Simulation summary

Pt2TmSi2 (I4/mmm) / r2SCAN meta-GGA / average screening contribution to the Pt 4f7/2 shift 0.59 eV
Pt2AuBi2Te2 (R3m), element: Pt / r2SCAN meta-GGA / average screening contribution to the Pt 4f7/2 shift 0.62 eV
PtLaSi3 (I4mm), element: Pt / r2SCAN meta-GGA / average screening contribution to the Pt 4f7/2 shift 0.78 eV
PtPaP (P-6m2), element: Pt / r2SCAN meta-GGA / average screening contribution to the Pt 4f7/2 shift 0.68 eV
PtThP (P-6m2), element: Pt / r2SCAN meta-GGA / average screening contribution to the Pt 4f7/2 shift 0.74 eV